- Cd2Mg2S5SeZn2 [No. 1]: HISS hole effective mass m_h* harmonically averaged over directions 0.485 m_e, excess enthalpy over a mechanical mixture of Cm MgCdZnSe3 and Cm MgCdZnS3 -0.292 meV/atom